DFT results

## Mo3Si [Pm-3n], dissolved Sn, rich limits set by the pure elements or spontaneous vacancies, ignoring other compounds
optB86b-vdW on r²SCAN geometries results
remark: not checked against measurements
equilibrium activation energy of diffusion as an interstitial, from its most stable site (Mo-rich): 9.92 eV
equilibrium activation energy of diffusion as an interstitial, from its most stable site (Si-rich): 8.70 eV

## an O vacancy near the interface of Al2O3 on Si(001), 1.0 Å into the amorphous Al2O3 from interface 2, the lower (001) face of Si against Al2O3, at a site bonded to 2 Al + 1 Si
HISS results
remark: one site in one model; a metastable level in HSE06; a lower structure may be missing; the same calculation in HSE06 missed its lab check
transition level above valence band of Si (+2/+1): 0.08 eV

## gas-phase ligand exchange between TiF4 and BBr3 to form TiBrF3 and BBr2F
PBE0-D3(BJ)//ωB97X-D3(BJ) results
remark: not checked against measurements
reaction enthalpy at 298 K: -38.9 kJ/mol

## interstitial oxygen near the interface between amorphous ZrO2 and the underlying amorphous Al2O3, depth 4.3 Å in amorphous ZrO2 measured from interface 1, bonds to 1 O and 2 Zr in the +2 charge state and to 3 Zr in the -2 state
HSE06 results
remark: one site in one model; its depth differs with its charge
net spin moment (charge state -2): 0.00 μB
length of the O atom's shortest bond, to Zr (charge state -2): 2.031 Å
intrinsic atomic orbital (IAO) charge of the O atom (charge state -2): -0.83 e

## niobium nitride [P-6m2, #187], tantalum impurity atoms dissolved, rich limits from the elemental reference phases or the onset of spontaneous vacancy formation, neglecting secondary compound phases
r2SCAN results
remark: this method missed its lab check
equilibrium activation energy of diffusion by Nb vacancies, from its most stable site (Nb-rich): 6.84 eV
equilibrium activation energy of diffusion by Nb vacancies, from its most stable site (N-rich): 4.19 eV

## gaseous B(NHtBu)2, name: bis(tert-butylamido)boron
ωB97M-V//ωB97X-D3(BJ) results
remark: not checked against measurements
adiabatic electron affinity: 0.26 eV

## zero-bias junction of FE Hf0.5Zr0.5O2(001) (Pca2_1) with V-terminated VN(111) on both sides, 8 cation planes thick, ordered alloy, rock-salt VN strained to fit the film, abrupt single-domain model, polarization counted from cubic fluorite, polarized from bottom to top, with one O moved from the film's outermost layer into the electrode at the bottom interface, one per 79 Å², neutral cell
LDA on r²SCAN+rVV10 geometries results
remark: the same calculation in r2SCAN+rVV10 missed its lab check; an electrode reconstructed; the defect may be spread over several sites
energy to move that O into the electrode: 1.07 eV

## amorphous oxide of In and Ga in the atomic ratio 1:1, Ga atom (bonded to 4 O; 2.62 Å from the defect) at an O vacancy with one H 2.5 Å away (charge -1; as H on metal; the missing O was bonded to 3 In; the metals nearest to the vacant site are In at 1.6 Å, In at 1.9 Å, In at 2.2 Å, Ga at 3.2 Å and In at 3.5 Å)
r2SCAN results
remark: such values missed their lab check; a learned potential made the glass; metals trap two of the electrons, and in HSE06 such forms are almost never as stable as charge +1
quadrupole coupling C_Q of ⁷¹Ga: 19.7 MHz
field-gradient asymmetry η: 0.81

## amorphous In-Ga oxide (In:Ga = 3:1), O atom (bonded to 3 In and 1 Ga; 3.03 Å from the defect) at an O vacancy holding two H (charge 0; as two H on metals; the missing O was bonded to 4 In; nearest metals In at 2.2 Å, In at 2.2 Å, In at 2.2 Å, In at 2.4 Å and In at 3.7 Å)
r2SCAN results
remark: such values missed their lab check; a learned potential made the glass
quadrupole coupling C_Q of ¹⁷O: -3.28 MHz
field-gradient asymmetry η: 0.88

## Al3Ru2 [I4/mmm, #139], structure type Os2Al3, shear plane (010), shear direction [100], other σij = 0
PBEsol results
remark: not checked against measurements; in r2SCAN an instability sets in before the peak
engineering shear strain at the peak stress: 29.8 %

## Sn at the bcc Mo Σ5(001) twist boundary, dopant on Mo site, 2.01 dopant atoms/nm²
r2SCAN results
shortest Sn-Mo distance: 2.77 Å
Bader charge of the Sn solute: -0.15 e
expansion normal to the boundary, relative to the clean one: 0.10 Å

## initially bare Si(100), with buckled dimers (p(2×2)), then modified (added HBr: 0.8 per nm²), recoil ejection of SiBr from the surface, kick along the outward normal to the group SiBr as a whole, which has 3 Si-Si bonds to the surface and whose Si lies 2.09 Å below the highest atom, 1.18 nm² cell at 0 K, one trajectory after a recoil of 17.86 eV
r²SCAN molecular dynamics results
force pulling the SiBr back (at 9.28 fs): 3.34 eV/Å
force pulling the SiBr back (at 18.97 fs): 4.47 eV/Å
force pulling the SiBr back (at 28.92 fs): 3.26 eV/Å
force pulling the SiBr back (at 39.22 fs): 2.15 eV/Å
force pulling the SiBr back (at 51.72 fs): 1.87 eV/Å
force pulling the SiBr back (at 62.96 fs): 1.88 eV/Å

## hydroxyl-terminated wurtzite ZnO(0001) with bridging OH at a surface density of 5.6 nm⁻², Si atom (in H8NSi3; bonded to 4 H and N) of reacted trisilylamine (split into H8NSi3 (on O and Zn) and H (on Zn)), surface coverage 0.92 nm⁻²
r²SCAN ΔSCF on r²SCAN+rVV10 geometries results
remark: not checked against measurements; the slab has an unscreened polarization field; other products may be lower
core-level Si 2p3/2 binding-energy shift (relative to Si bonded to 3 H and N in gaseous SiH3(NSi2H6)): -3.11 eV
initial-state part of the Si 2p3/2 shift (relative to Si bonded to 3 H and N in gaseous SiH3(NSi2H6)): -1.27 eV
final-state (screening) part of the Si 2p3/2 shift (relative to Si bonded to 3 H and N in gaseous SiH3(NSi2H6)): -1.84 eV

## hydroxylated monoclinic HfO2(001) with 7.6×10¹⁴ cm⁻² bridging OH groups, reaction O-Hf(NMe2)3* + H2O → O-Hf(NMe2)2(OH)* + HNMe2 (co-reactant's ligand exchange; following O-H* + Hf(NMe2)4 → O-Hf(NMe2)3* + HNMe2; the grafted Hf is bonded to two O and one OH of the surface), cell cross-section 1.06 nm² parallel to the surface
ωB97M-V//r²SCAN+rVV10 results
remark: r2SCAN+rVV10 missed its lab check on barriers; the path ends above the lowest product, and the step's own rise may be far lower
overall barrier (largest rise from any state to a later one, desorption included): 1.08 eV

## amorphous Ga-Zn oxide (Ga:Zn = 1:2), Zn atom (bonded to 4 O; 4.00 Å from the defect) at an O vacancy holding one H (charge -1; as H on metal; the missing O was bonded to 1 Ga and 2 Zn; nearest metals Zn at 1.4 Å, Ga at 1.6 Å, Zn at 2.3 Å, Zn at 3.2 Å and Zn at 3.3 Å)
LAK on r²SCAN geometries results
remark: such values missed their lab check; a learned potential made the glass; metals trap two of the electrons, and in HSE06 such forms are almost never as stable as charge +1
quadrupole coupling C_Q of ⁶⁷Zn: 18.7 MHz

## reaction Rh(cod)(Cp)* → Rh(cod)* + (Cp)* on Rh(111) precovered with 7.6 CO per nm², 1.57 nm² cell, cod: 1,5-cyclooctadiene
rev-vdW-DF2 results
remark: this method missed its lab check on clean surfaces' barriers; the path may rise further; any barrier to entering the layer is left out; only an estimate, as no saddle converged
energy of the transition state relative to the gas-phase reactant: -2.05 eV